We ran r2SCAN+rVV10 on AgMo(PO4)F2 [P212121, orthorhombic] and found that its formation energy is -2.1 eV/atom. When Nb3MnZn2C [Fd-3m] is calculated with DFT-PBEsol, the magnetic moment is 0.3 μB/atom. When a hexagonal FeScO3(21-30) slab is calculated with r2SCAN+U, the surface energy is 1.3 J/m2. We ran r2SCAN+DMFT at 600 K, paramagnetic on V2B2O5 [P-1] (double counting: following, bands: r2scan, kelvin: 600) and found that its paramagnet's largest lasting local moment along one axis by DMFT is 2.95 μB.